Simulation summary

## protonolysis reaction GaH2(CH3)(g) + H2(g) → GaH3(g) + CH4(g)
ωB97X-D3(BJ) results
Ga-H distance (new bond in the first product): 1.57 Å
Ga-H Mayer bond order (new bond in the first product): 0.96
Hirshfeld charge on the Ga in the first product: 0.40 e
H-C distance (new bond in the second product): 1.10 Å
H-C Mayer bond order (new bond in the second product): 1.00